Ca5MnO6 in C2/m
functional: r²SCAN+U
thermal-conductivity-weighted median phonon mean free path Λ_50 at 300 K (Boltzmann transport, r2SCAN with Hubbard U): 10.1 nm
four-phonon scattering fraction for heat-carrying modes at 300 K from the Boltzmann transport equation with r2SCAN+U: 15.6 %

BiOS in Cmce
functional: DFT-HSE06
calculated band-gap energy: 1.03 eV

KInTe2 in I4/mcm
functional: a photodiode's simulation (drift-diffusion, with HSE06's gap and AMSET on r²SCAN's bands)
remark: for evenly absorbed light, since the calculation absorbs none
PD bandwidth: 0.91 GHz
saturation current density J_sat: 157.6 A/cm²

Hf3PtC in Cmcm
functional: DFT-r2SCAN
remark: without scattering by electrons; metallic, and in good metals electrons carry most of the heat; the lattice part leaves out scattering by electrons, so may be too high
a-axis lattice thermal conductivity at 300 K (r2SCAN, phonon BTE): 7.99 W/m·K
phonon thermal conductivity along b at 300 K from r²SCAN Boltzmann transport calculations: 4.76 W/m·K
lattice thermal conductivity κ_L in the c direction at 300 K from the phonon BTE with the r2SCAN functional: 6.51 W/m·K
isotropic average of the lattice thermal conductivity tensor at 300 K without isotopic disorder (phonon Boltzmann equation, r2SCAN meta-GGA): 6.52 W/m·K
lattice contribution to the thermal conductivity at 300 K, maximized over direction (Boltzmann equation, r2SCAN functional): 7.99 W/m·K